Relaxed structures from a DFT study of the etch step *NH + HCl(g) → Cl (on 1 Si) + *NH-H (HCl splitting its H-Cl bond; once the site has reacted with 1 HCl) on bare β-Si3N4(10-10)

They can include metastable forms, forms that only their symmetry keeps from distorting, and reference structures, such as a clean host or a free molecule. Many lattices were held, and may come from another functional. Learned potentials proposed many of the starting structures, and made any amorphous part.

A slab (2 Cl, 14 H, 48 N and 36 Si atoms), relaxed in r2SCAN+rVV10 with the first 48 atoms held:
100
Lattice="11.5584 0 0 -1.5723 11.451 0 0 0 22.5" pbc="T T F"
H 10.957 0.417 6
H 8.768 2.325 6
H 6.58 4.234 6
H 4.391 6.142 6
H 2.203 8.051 6
H 0.014 9.96 6
H 4.838 0.961 7.159
H 2.649 2.869 7.159
H 0.461 4.778 7.159
H 9.831 6.686 7.159
H 7.642 8.595 7.159
H 5.454 10.504 7.159
Si 10.872 0.317 7.477
Si 8.683 2.225 7.477
Si 6.495 4.134 7.477
Si 4.306 6.042 7.477
Si 2.118 7.951 7.477
Si -0.071 9.859 7.477
N 5.232 0.477 7.955
N 9.247 0.663 7.975
N 3.044 2.386 7.955
N 7.058 2.571 7.975
N 0.855 4.294 7.955
N 4.87 4.48 7.975
N 10.225 6.203 7.955
N 2.681 6.388 7.975
N 8.037 8.111 7.955
N 0.493 8.297 7.975
N 5.848 10.02 7.955
N 9.863 10.205 7.975
N 0.355 1.511 8.179
N 9.725 3.42 8.179
N 7.536 5.328 8.179
N 5.348 7.237 8.179
N 3.159 9.145 8.179
N 0.971 11.054 8.179
Si 1.998 1.187 8.629
Si -0.191 3.095 8.629
Si 9.18 5.003 8.629
Si 6.991 6.912 8.629
Si 4.803 8.82 8.629
Si 2.614 10.729 8.629
Si 6.138 1.516 8.997
Si 3.95 3.425 8.997
Si 1.761 5.333 8.997
Si -0.427 7.242 8.997
Si 8.943 9.15 8.997
Si 6.754 11.059 8.997
N 7.293 0.627 9.911
N 5.047 2.493 9.921
N 2.892 4.42 9.927
N 0.691 6.33 9.922
N 10.08 8.245 9.909
N 7.863 10.138 9.933
N 7.144 7.088 10.34
N 2.8 10.902 10.344
N 1.989 1.144 10.441
N -0.054 3.223 10.36
N 4.89 8.91 10.38
N 9.128 4.941 10.465
Si 3.392 0.447 11.332
Si 6.127 8.093 11.291
Si 1.175 2.49 11.374
Si 10.605 4.351 11.386
Si 8.306 6.32 11.41
Si 3.971 10.083 11.372
Si 5.232 2.72 11.628
Si 8.031 10.284 11.637
Si 7.335 0.72 11.658
Si 3.001 4.513 11.693
Si 0.776 6.458 11.692
Si 10.202 8.336 11.667
Si 8.028 3.73 11.835
N 6.941 2.441 11.9
N 9.737 10.053 11.943
Si -0.701 11.287 11.93
N 2.505 6.179 12.036
N 0.33 8.115 12.046
N 9.055 0.437 12.076
N 4.707 4.298 12.068
Si 3.574 7.415 12.186
N 0.177 1.324 12.332
N 4.231 1.536 12.315
Si 10.119 1.664 12.296
N 9.571 3.21 12.326
N 7.329 5.168 12.32
N 5.193 7.034 12.344
N 2.971 8.951 12.318
N 6.996 9.145 12.302
N 0.857 10.845 12.347
N 2.091 3.349 12.387
N -0.162 5.327 12.382
N 9.168 7.296 12.363
N 4.81 11.066 12.368
Si 5.719 5.441 12.819
Si 1.335 9.243 12.808
H 3.688 1.862 13.111
H 6.744 9.18 13.28
Cl 5.555 5.328 14.849
Cl 1.228 9.098 14.839

A slab (2 Cl, 14 H, 48 N and 36 Si atoms), relaxed in r2SCAN+rVV10 with the first 48 atoms held:
100
Lattice="11.5584 0 0 -1.5723 11.451 0 0 0 22.5" pbc="T T F"
H 10.957 0.417 6
H 8.768 2.325 6
H 6.58 4.234 6
H 4.391 6.142 6
H 2.203 8.051 6
H 0.014 9.96 6
H 4.838 0.961 7.159
H 2.649 2.869 7.159
H 0.461 4.778 7.159
H 9.831 6.686 7.159
H 7.642 8.595 7.159
H 5.454 10.504 7.159
Si 10.872 0.317 7.477
Si 8.683 2.225 7.477
Si 6.495 4.134 7.477
Si 4.306 6.042 7.477
Si 2.118 7.951 7.477
Si -0.071 9.859 7.477
N 5.232 0.477 7.955
N 9.247 0.663 7.975
N 3.044 2.386 7.955
N 7.058 2.571 7.975
N 0.855 4.294 7.955
N 4.87 4.48 7.975
N 10.225 6.203 7.955
N 2.681 6.388 7.975
N 8.037 8.111 7.955
N 0.493 8.297 7.975
N 5.848 10.02 7.955
N 9.863 10.205 7.975
N 0.355 1.511 8.179
N 9.725 3.42 8.179
N 7.536 5.328 8.179
N 5.348 7.237 8.179
N 3.159 9.145 8.179
N 0.971 11.054 8.179
Si 1.998 1.187 8.629
Si -0.191 3.095 8.629
Si 9.18 5.003 8.629
Si 6.991 6.912 8.629
Si 4.803 8.82 8.629
Si 2.614 10.729 8.629
Si 6.138 1.516 8.997
Si 3.95 3.425 8.997
Si 1.761 5.333 8.997
Si -0.427 7.242 8.997
Si 8.943 9.15 8.997
Si 6.754 11.059 8.997
N 7.29 0.624 9.914
N 5.047 2.493 9.923
N 2.891 4.419 9.929
N 0.689 6.328 9.923
N 10.08 8.245 9.909
N 7.872 10.144 9.931
N 7.143 7.096 10.343
N 2.796 10.902 10.345
N 1.995 1.153 10.432
N -0.059 3.218 10.36
N 4.88 8.904 10.38
N 9.122 4.936 10.464
Si 3.379 0.444 11.327
Si 6.121 8.09 11.299
Si 1.171 2.482 11.369
Si 10.597 4.344 11.385
Si 8.298 6.312 11.409
Si 3.96 10.074 11.367
Si 5.224 2.714 11.632
Si 8.018 10.269 11.641
Si 7.329 0.712 11.661
Si 2.993 4.505 11.696
Si 0.766 6.45 11.694
Si 10.195 8.327 11.668
Si 8.018 3.72 11.837
N 6.931 2.429 11.911
N 2.493 6.169 12.041
N 9.724 10.039 11.952
Si -0.718 11.27 11.954
N 9.046 0.425 12.085
N 4.697 4.287 12.077
N 0.321 8.106 12.052
Si 3.562 7.405 12.18
N 0.17 1.315 12.329
N 4.232 1.519 12.315
Si 10.11 1.653 12.296
N 9.562 3.199 12.322
N 7.318 5.159 12.316
N 5.178 7.022 12.333
N 2.961 8.944 12.313
N 6.968 9.149 12.331
N 0.847 10.838 12.345
N 2.082 3.34 12.387
N -0.177 5.322 12.383
N 9.15 7.298 12.358
N 4.82 11.038 12.369
Si 5.71 5.437 12.821
Si 1.327 9.235 12.809
H 3.708 1.826 13.13
H 6.404 9.51 13.096
Cl 1.229 9.104 14.84
Cl 5.551 5.332 14.85

A slab (2 Cl, 14 H, 48 N and 36 Si atoms), relaxed in r2SCAN+rVV10 with the first 48 atoms held:
100
Lattice="11.5584 0 0 -1.5723 11.451 0 0 0 22.5" pbc="T T F"
H 10.957 0.417 6
H 8.768 2.325 6
H 6.58 4.234 6
H 4.391 6.142 6
H 2.203 8.051 6
H 0.014 9.96 6
H 4.838 0.961 7.159
H 2.649 2.869 7.159
H 0.461 4.778 7.159
H 9.831 6.686 7.159
H 7.642 8.595 7.159
H 5.454 10.504 7.159
Si 10.872 0.317 7.477
Si 8.683 2.225 7.477
Si 6.495 4.134 7.477
Si 4.306 6.042 7.477
Si 2.118 7.951 7.477
Si -0.071 9.859 7.477
N 5.232 0.477 7.955
N 9.247 0.663 7.975
N 3.044 2.386 7.955
N 7.058 2.571 7.975
N 0.855 4.294 7.955
N 4.87 4.48 7.975
N 10.225 6.203 7.955
N 2.681 6.388 7.975
N 8.037 8.111 7.955
N 0.493 8.297 7.975
N 5.848 10.02 7.955
N 9.863 10.205 7.975
N 0.355 1.511 8.179
N 9.725 3.42 8.179
N 7.536 5.328 8.179
N 5.348 7.237 8.179
N 3.159 9.145 8.179
N 0.971 11.054 8.179
Si 1.998 1.187 8.629
Si -0.191 3.095 8.629
Si 9.18 5.003 8.629
Si 6.991 6.912 8.629
Si 4.803 8.82 8.629
Si 2.614 10.729 8.629
Si 6.138 1.516 8.997
Si 3.95 3.425 8.997
Si 1.761 5.333 8.997
Si -0.427 7.242 8.997
Si 8.943 9.15 8.997
Si 6.754 11.059 8.997
N 7.266 0.589 9.927
N 5.066 2.515 9.909
N 2.893 4.425 9.922
N 0.693 6.331 9.923
N 10.076 8.238 9.907
N 7.861 10.147 9.928
N 7.14 7.079 10.339
N 2.788 10.877 10.338
N -0.058 3.223 10.357
N 4.948 8.96 10.38
N 1.971 1.113 10.465
N 9.133 4.949 10.465
Si 6.149 8.097 11.302
Si 3.928 10.034 11.302
Si 3.447 0.489 11.407
Si 1.18 2.497 11.383
Si 10.61 4.353 11.383
Si 8.314 6.323 11.408
Si 7.386 0.795 11.627
Si 8.06 10.286 11.627
Si 5.177 2.658 11.665
Si 3.012 4.509 11.692
Si 0.775 6.456 11.694
Si 10.208 8.354 11.662
Si 8.033 3.74 11.844
Si -0.654 11.317 11.84
N 6.947 2.451 11.91
N 9.762 10.077 11.909
N 4.713 4.294 12.045
N 2.506 6.184 12.049
N 0.334 8.112 12.045
N 9.062 0.447 12.056
N 0.185 1.321 12.326
Si 10.141 1.671 12.288
N 9.576 3.211 12.325
N 7.34 5.177 12.329
N 5.203 7.035 12.342
Si 3.578 7.401 12.254
N 2.998 8.96 12.343
N 7.022 9.151 12.325
N 0.864 10.823 12.325
N 4.848 11.047 12.322
N 4.335 1.449 12.363
N 2.064 3.387 12.382
N -0.193 5.352 12.384
N 9.14 7.341 12.362
Si 5.716 5.423 12.805
Si 1.328 9.25 12.803
H 7.338 8.717 13.187
H 4.403 11.267 13.206
Cl 5.547 5.342 14.837
Cl 1.274 9.069 14.836

A slab (2 Cl, 14 H, 48 N and 36 Si atoms), relaxed in r2SCAN+rVV10 with the first 48 atoms held:
100
Lattice="11.5584 0 0 -1.5723 11.451 0 0 0 22.5" pbc="T T F"
H 10.957 0.417 6
H 8.768 2.325 6
H 6.58 4.234 6
H 4.391 6.142 6
H 2.203 8.051 6
H 0.014 9.96 6
H 4.838 0.961 7.159
H 2.649 2.869 7.159
H 0.461 4.778 7.159
H 9.831 6.686 7.159
H 7.642 8.595 7.159
H 5.454 10.504 7.159
Si 10.872 0.317 7.477
Si 8.683 2.225 7.477
Si 6.495 4.134 7.477
Si 4.306 6.042 7.477
Si 2.118 7.951 7.477
Si -0.071 9.859 7.477
N 5.232 0.477 7.955
N 9.247 0.663 7.975
N 3.044 2.386 7.955
N 7.058 2.571 7.975
N 0.855 4.294 7.955
N 4.87 4.48 7.975
N 10.225 6.203 7.955
N 2.681 6.388 7.975
N 8.037 8.111 7.955
N 0.493 8.297 7.975
N 5.848 10.02 7.955
N 9.863 10.205 7.975
N 0.355 1.511 8.179
N 9.725 3.42 8.179
N 7.536 5.328 8.179
N 5.348 7.237 8.179
N 3.159 9.145 8.179
N 0.971 11.054 8.179
Si 1.998 1.187 8.629
Si -0.191 3.095 8.629
Si 9.18 5.003 8.629
Si 6.991 6.912 8.629
Si 4.803 8.82 8.629
Si 2.614 10.729 8.629
Si 6.138 1.516 8.997
Si 3.95 3.425 8.997
Si 1.761 5.333 8.997
Si -0.427 7.242 8.997
Si 8.943 9.15 8.997
Si 6.754 11.059 8.997
N 7.287 0.62 9.917
N 5.054 2.497 9.926
N 2.89 4.422 9.934
N 0.686 6.325 9.925
N 10.078 8.246 9.919
N 7.875 10.144 9.939
N 7.135 7.087 10.344
N 2.779 10.893 10.349
N 2.056 1.222 10.39
N -0.069 3.198 10.362
N 4.872 8.899 10.378
N 9.116 4.925 10.46
Si 3.348 0.45 11.306
Si 1.183 2.456 11.343
Si 6.102 8.072 11.297
Si 10.587 4.327 11.382
Si 8.281 6.286 11.405
Si 3.945 10.064 11.362
Si 5.207 2.693 11.639
Si 7.315 0.696 11.665
Si 2.974 4.485 11.705
Si 0.754 6.431 11.697
Si 10.174 8.289 11.683
Si 7.986 10.241 11.657
Si 8 3.696 11.84
N 6.916 2.407 11.925
N 9.675 9.983 12.03
N 9.031 0.405 12.094
N 4.676 4.262 12.098
N 2.474 6.15 12.056
N 0.303 8.085 12.066
Si -0.781 11.2 12.114
Si 3.544 7.385 12.179
N 0.161 1.285 12.312
N 4.218 1.493 12.32
Si 10.099 1.636 12.269
N 9.55 3.18 12.314
N 7.296 5.135 12.304
N 5.157 6.997 12.319
N 2.947 8.927 12.305
N 6.934 9.126 12.346
N 0.82 10.825 12.334
N 2.055 3.323 12.391
N -0.193 5.307 12.383
N 9.13 7.26 12.366
N 4.81 11.018 12.371
Si 5.692 5.417 12.821
Si 1.318 9.218 12.8
H 6.319 9.537 13.048
H 3.684 1.816 13.124
Cl 1.216 9.121 14.835
Cl 5.556 5.342 14.853
